Computed values

compound  space group  case  theory  lowest ω_opt(Γ) (< 0 if imaginary) [cm⁻¹]  ε_∞ (isotropic average)  directionally averaged long-wavelength refractive index
Al2GaPAs2  Imm2  +2.25% shear strain between [100] and [001]  PBEsol  90.37  10.12  3.181